Calculated properties

ScGa4N5 (space group I-4m2) was studied in PBEsol, where its c13 equals 141.4 GPa, its c33 equals 248.7 GPa, its c44 equals 84.27 GPa, its Voigt-Reuss-Hill Poisson ratio ν_VRH equals 0.315, its longitudinal sound speed in the polycrystalline material equals 7.096 km s⁻¹ and its S-wave velocity of the polycrystalline material equals 3.688 km s⁻¹.
Within PBEsol, FeCuN (space group No. 129) is found to have a c13 of 137.1 GPa, a c33 of 258.1 GPa, a c44 of 32.98 GPa, a maximum local spin moment of 1.757 μB, a Voigt-Reuss-Hill Poisson ratio ν_VRH of 0.366 and a longitudinal sound speed in the polycrystalline material of 6.134 km s⁻¹.
Within PBEsol, SrAgZnGa (space group No. 160) is found to have a c13 of 21.38 GPa, a c33 of 69.70 GPa, a c44 of 13.51 GPa, an intraband plasma frequency ωp (isotropic average) of 5.017 eV, a basal-plane Drude plasma energy ħω_p of 5.749 eV and a ρ × λ (directional average) of 14.84 10⁻¹⁶ Ω m².
Within PBEsol, La₂Co₃Ni (space group No. 166) is found to have a c13 of 90.53 GPa, a c33 of 112.2 GPa, a c44 of 27.55 GPa, a Γ-point frequency of the computational cell's topmost phonon branch of 232.2 1/cm, a maximum local spin moment of 0.612 μB and a Voigt-Reuss-Hill Poisson ratio ν_VRH of 0.407.
V₂SbS (space group No. 160) was studied in PBEsol, where its c13 equals 99.93 GPa, its c33 equals 221.1 GPa, its c44 equals 32.82 GPa, its intraband plasma frequency ωp (isotropic average) equals 3.829 eV, its basal-plane Drude plasma energy ħω_p equals 4.239 eV and its ωp ∥ c equals 2.836 eV.
Within r2SCAN, CaMg₅Bi₄ (space group No. 164) is found to have a c13 of 20.01 GPa, a c33 of 73.00 GPa, a c44 of 16.40 GPa, a Voigt-Reuss-Hill Poisson ratio ν_VRH of 0.293, a longitudinal sound speed in the polycrystalline material of 3.389 km s⁻¹ and a S-wave velocity of the polycrystalline material of 1.832 km s⁻¹.
LaAgGa₂ (space group No. 166) was studied in PBEsol, where its c13 equals 52.18 GPa, its c33 equals 85.70 GPa, its c44 equals 46.43 GPa, its Voigt-Reuss-Hill Poisson ratio ν_VRH equals 0.295, its longitudinal sound speed in the polycrystalline material equals 4.059 km s⁻¹ and its S-wave velocity of the polycrystalline material equals 2.188 km s⁻¹.
Within HSE06, YCu2Sn (space group Fm-3m) is found to have a c13 of 69.61 GPa, a c33 of 133.0 GPa, a c44 of 45.99 GPa, a Voigt-Reuss-Hill Poisson ratio ν_VRH of 0.309, a longitudinal sound speed in the polycrystalline material of 4.326 km s⁻¹ and a S-wave velocity of the polycrystalline material of 2.273 km s⁻¹.
Within PBEsol, ZrTa₂Ru (space group No. 99) is found to have a c13 of 142.8 GPa, a c33 of 254.2 GPa, a c44 of 96.65 GPa, an intraband plasma frequency ωp (isotropic average) of 5.918 eV, a basal-plane Drude plasma energy ħω_p of 6.392 eV and an ωp ∥ c of 4.830 eV.
CaAgZn₂ (space group No. 166) was studied in PBEsol, where its c13 equals 23.48 GPa, its c33 equals 42.25 GPa, its c44 equals 19.08 GPa, its intraband plasma frequency ωp (isotropic average) equals 6.340 eV, its basal-plane Drude plasma energy ħω_p equals 6.945 eV and its ωp ∥ c equals 4.909 eV.
Within vdW-DF2, cesium dichlorobromide (space group No. 166) is found to have a c13 of 4.12 GPa, a c33 of 45.48 GPa, a c44 of 3.95 GPa, a Voigt-Reuss-Hill Poisson ratio ν_VRH of 0.302, a longitudinal sound speed in the polycrystalline material of 2.652 km s⁻¹ and a S-wave velocity of the polycrystalline material of 1.412 km s⁻¹.
MgCdZn₂Te₄ (space group No. 115) was studied in PBEsol, where its c13 equals 36.53 GPa, its c33 equals 59.93 GPa, its c44 equals 22.22 GPa, its Voigt-Reuss-Hill Poisson ratio ν_VRH equals 0.328, its longitudinal sound speed in the polycrystalline material equals 3.564 km s⁻¹ and its S-wave velocity of the polycrystalline material equals 1.804 km s⁻¹.
Within HSE06, HfCoNiSi₂ (space group No. 119) is found to have a c13 of 127.2 GPa, a c33 of 294.2 GPa, a c44 of 113.9 GPa, a maximum local spin moment of 1.482 μB, a Voigt-Reuss-Hill Poisson ratio ν_VRH of 0.260 and a longitudinal sound speed in the polycrystalline material of 6.000 km s⁻¹.
Within optB86b-vdW, Mg2Al2S3Te2 (space group P-3m1) is found to have a c13 of 12.71 GPa, a c33 of 52.60 GPa, a c44 of 13.53 GPa and a Voigt-Reuss-Hill Poisson ratio ν_VRH of 0.254.
Within PBEsol, Mg₂Hg₂SeTe₃ (space group No. 115) is found to have a c13 of 35.40 GPa, a c33 of 49.30 GPa, a c44 of 16.44 GPa, a Voigt-Reuss-Hill Poisson ratio ν_VRH of 0.362, a longitudinal sound speed in the polycrystalline material of 3.128 km s⁻¹ and a S-wave velocity of the polycrystalline material of 1.456 km s⁻¹.
Within LDA, Sr2TeI2 (space group P-3m1) is found to have a c13 of 13.73 GPa, a c33 of 24.31 GPa, a c44 of 8.83 GPa and a Voigt-Reuss-Hill Poisson ratio ν_VRH of 0.292.
Within r2SCAN, Ti2Co3Al (space group P4/mmm) is found to have a c13 of 112.0 GPa, a c33 of 297.9 GPa, a c44 of 104.9 GPa, a maximum local spin moment of 1.325 μB, a Voigt-Reuss-Hill Poisson ratio ν_VRH of 0.260 and a longitudinal sound speed in the polycrystalline material of 6.776 km s⁻¹.
Within PBEsol, YZn₂Al (space group No. 166) is found to have a c13 of 53.62 GPa, a c33 of 86.96 GPa, a c44 of 46.72 GPa, an intraband plasma frequency ωp (isotropic average) of 5.289 eV, a basal-plane Drude plasma energy ħω_p of 5.203 eV and an ωp ∥ c of 5.457 eV.
CsSbS₂ (space group No. 160) was studied in PBEsol, where its c13 equals 27.25 GPa, its c33 equals 80.72 GPa, its c44 equals 22.54 GPa, its Voigt-Reuss-Hill Poisson ratio ν_VRH equals 0.275, its longitudinal sound speed in the polycrystalline material equals 3.897 km s⁻¹ and its S-wave velocity of the polycrystalline material equals 2.170 km s⁻¹.
ZnSnSe (space group No. 156) was studied in LDA, where its c13 equals 49.45 GPa, its c33 equals 102.1 GPa, its c44 equals 35.38 GPa, its Voigt-Reuss-Hill Poisson ratio ν_VRH equals 0.296, its longitudinal sound speed in the polycrystalline material equals 3.869 km s⁻¹ and its S-wave velocity of the polycrystalline material equals 2.080 km s⁻¹.
Within PBEsol, Ir₂CoNi (space group No. 119) is found to have a c13 of 238.3 GPa, a c33 of 535.0 GPa, a c44 of 219.7 GPa, a Voigt-Reuss-Hill Poisson ratio ν_VRH of 0.274, a longitudinal sound speed in the polycrystalline material of 5.707 km s⁻¹ and a S-wave velocity of the polycrystalline material of 3.185 km s⁻¹.
Within N12, LaYAuZn (space group P4mm) is found to have a c13 of 50.12 GPa, a c33 of 97.37 GPa, a c44 of 34.33 GPa, a Voigt-Reuss-Hill Poisson ratio ν_VRH of 0.297, a longitudinal sound speed in the polycrystalline material of 3.559 km s⁻¹ and a S-wave velocity of the polycrystalline material of 1.912 km s⁻¹.
Mg₂In₂Se₃Te₂ (space group No. 164) was studied in rev-vdW-DF2, where its c13 equals 13.61 GPa, its c33 equals 51.57 GPa, its c44 equals 11.87 GPa and its Voigt-Reuss-Hill Poisson ratio ν_VRH equals 0.281.
Na₂MgSiTe₄ (space group No. 121) was studied in PBEsol, where its c13 equals 13.18 GPa, its c33 equals 63.38 GPa, its c44 equals 9.62 GPa and its Voigt-Reuss-Hill Poisson ratio ν_VRH equals 0.330.
Within PBEsol, NbIrZn (space group No. 187) is found to have a c13 of 108.8 GPa, a c33 of 422.7 GPa, a c44 of 30.98 GPa, an intraband plasma frequency ωp (isotropic average) of 5.580 eV, a basal-plane Drude plasma energy ħω_p of 5.271 eV and an ωp ∥ c of 6.151 eV.
Cs2Rb2CdP2 (space group R-3m) was studied in PBEsol, where its c13 equals 8.37 GPa, its c33 equals 34.71 GPa, its c44 equals 4.50 GPa, its Voigt-Reuss-Hill Poisson ratio ν_VRH equals 0.311, its longitudinal sound speed in the polycrystalline material equals 2.608 km s⁻¹ and its S-wave velocity of the polycrystalline material equals 1.366 km s⁻¹.
Sr3Bi2Se4Te2 (space group R-3m) was studied in rVV10, where its c13 equals 26.06 GPa, its c33 equals 51.64 GPa, its c44 equals 27.50 GPa and its Voigt-Reuss-Hill Poisson ratio ν_VRH equals 0.253.
ScPdGa (space group No. 187) was studied in PBEsol, where its c13 equals 68.08 GPa, its c33 equals 122.7 GPa, its c44 equals 38.13 GPa, its intraband plasma frequency ωp (isotropic average) equals 4.466 eV, its basal-plane Drude plasma energy ħω_p equals 3.929 eV and its ωp ∥ c equals 5.383 eV.
NbPtAl₂ (space group No. 123) was studied in PBEsol, where its c13 equals 166.7 GPa, its c33 equals 198.5 GPa, its c44 equals 100.0 GPa, its Voigt-Reuss-Hill Poisson ratio ν_VRH equals 0.361, its longitudinal sound speed in the polycrystalline material equals 5.178 km s⁻¹ and its S-wave velocity of the polycrystalline material equals 2.416 km s⁻¹.
Within rVV10, WRe₂S₅Te (space group No. 156) is found to have a c13 of 21.82 GPa, a c33 of 55.37 GPa, a c44 of 12.12 GPa, a maximum local spin moment of 0.366 μB and a Voigt-Reuss-Hill Poisson ratio ν_VRH of 0.303.
Within PBEsol, BaZnOSe (space group No. 186) is found to have a c13 of 35.38 GPa, a c33 of 77.09 GPa, a c44 of 26.60 GPa, a Voigt-Reuss-Hill Poisson ratio ν_VRH of 0.306, a longitudinal sound speed in the polycrystalline material of 4.018 km s⁻¹ and a S-wave velocity of the polycrystalline material of 2.125 km s⁻¹.
ordered AlSe₀.₅S₀.₅ (space group No. 160) was studied in PBEsol+D3, where its c13 equals 12.49 GPa, its c33 equals 40.01 GPa, its c44 equals 11.18 GPa and its Voigt-Reuss-Hill Poisson ratio ν_VRH equals 0.247.